* CuLaO2 in P6_3/mmc, no. 194: vdW-DF-C09 theoretical widest gap near the Fermi level 2.533 eV, theoretical gap between filled and empty levels 2.533 eV